Q: What does DFT (PBEsol) give for post-perovskite Mn2O3 in Cmcm?
A: The net moment is 1.5 μB/atom.

Task: estimate the r2SCAN+rVV10 result for ordered CrTeCl0.5I0.5 in No. 25 (constrained to the Cr2Se2ClI lattice).
Answer: net moment 1.0 μB/atom

Q: What does HSEsol give for CeZnIn in No. 194 (+0.75% isotropic strain within the (11-20) plane) (remark: doubtful: the cells may be in different spin or electronic states, so their differences needn't come from the stated change)?
A: The net moment is 0.5 μB/atom.

Task: estimate the r2SCAN meta-GGA result for RbFeCl3 in No. 221 (uniaxial strain ∥ [001]: -0.75%) (remark: doubtful: the cell isn't fully relaxed).
Answer: net moment 0.0 μB/atom

Task: estimate the HSEsol result for V3Se4Te2 in No. 187.
Answer: net moment 0.4 μB/atom

Q: What does DFT (PBEsol) give for Fe3N2 in No. 139?
A: The net moment is 1.1 μB/atom.

Q: What does HSE06 hybrid DFT give for Fe3GeO4 in No. 121 (constrained to the Cu3GeO4 lattice)?
A: The net moment is 1.3 μB/atom.

Task: estimate the BEEF-vdW result for Ca2MgCo2 in No. 71.
Answer: net moment 0.3 μB/atom